formula & symmetry & theory & magnetic moment [μB per atom] \\
\hline
Ti$_8$Li$_5$O$_{16}$ & P1, triclinic & r²SCAN & 0.00 \\